Ga2Zn2LaCa (space group P-3m1) was studied in r²SCAN, where its hyperbolic window width equals 0.00 eV and its avg. Im ε_inter for λ from 800 to 2500 nm equals 30.
Within r²SCAN, HfCaO3 (space group I4/mcm) is found to have a bandgap (r2SCAN, SOC not included) of 4.72 eV.
GaZnNb (space group Amm2) was studied in r²SCAN, where its avg. Bader vol. (Nb) equals 16.6 Å^3, its avg. Bader vol. (Zn) equals 13.5 Å^3 and its avg. Bader vol. (Ga) equals 14.9 Å^3.
PtPdRh2 (space group P4mm) was studied in r²SCAN, where its electric field gradient Vzz at Pd equals 1.41 ×10²¹ V/m², its asymmetry parameter η of the Pd EFG tensor equals 0.00, its magnitude of e²qQ/h at the Pd site equals 22.4 MHz and its position of the highest-frequency peak in the palladium NQR spectrum equals 6.73 MHz.
C12H24B2F8Na5NdO21 (space group R32) was studied in r2SCAN+rVV10, where its mean Bader charge on sodium atoms equals 0.90 e, its mean Bader charge on neodymium atoms equals 2.34 e, its mean Bader charge on hydrogen atoms equals 0.35 e, its mean Bader charge on boron atoms equals 2.52 e, its mean Bader charge on carbon atoms equals 1.10 e and its mean Bader charge on oxygen atoms equals -1.26 e.
CuNi2Sb (space group I4/mmm) was studied in r²SCAN, where its plasma energy ħω_p equals 6.67 eV, its root mean square (RMS) electron velocity on the Fermi surface equals 6.91 ×10⁵ m/s, its λ × ρ0 equals 7.63 ×10⁻¹⁶ Ω m², its min. plasma freq. equals 6.61 eV, its largest principal value of ωp equals 6.70 eV and its electrical resistivity times electron mean free path (ρ·λ) for transport along the best axis equals 7.60 ×10⁻¹⁶ Ω m².
YbCdO2H2Br2 (space group P3m1) was studied in r2SCAN+rVV10, where its number of electrons in occupied 2p states per O atom equals 5.0, its barycentre of the filled part of the O 2p band referenced to the Fermi energy equals -6.75 eV, its number of electrons in occupied 1s states per H atom equals 0.3, its barycentre of the filled part of the H 1s band referenced to the Fermi energy equals -9.18 eV, its number of electrons in occupied 4p states per Br atom equals 5.5 and its barycentre of the filled part of the Br 4p band referenced to the Fermi energy equals -5.05 eV.
Within r²SCAN, NbPuO4 (space group C2/c) is found to have a separation of the two highest valence bands in the VBM spin channel of 0.21 eV.
Within r²SCAN, SnEu (space group Cmcm) is found to have a lightness (L*) of 70, a color coordinate a* of -1, a b* value of -4 and a chroma C* of 4.
CaCd2Sb2 (space group P-3m1) was studied in r2SCAN+rVV10 shifted to the HSE06 gap, where its theoretical absorption onset relative to the band gap equals 0.24 eV, its lowest photon energy with direct absorption coefficient α_dir ≥ 10 μm⁻¹ equals 2.03 eV, its direct optical absorption coefficient α at λ = 589 nm equals 12 per μm and its maximum theoretical PV efficiency for a 0.5-micrometer-thick absorber (direct absorption only) equals 22.7 %.
Within r²SCAN, ZrTiAl4 (space group F-43m) is found to have a g(EF) of 0.20 per eV per atom.
TaLiRb2Se4 (space group Fddd) was studied in r2SCAN+rVV10, where its mean Bader charge on rubidium atoms equals 0.83 e, its mean Bader charge on lithium atoms equals 0.87 e, its mean Bader charge on tantalum atoms equals 1.78 e and its mean Bader charge on selenium atoms equals -1.08 e.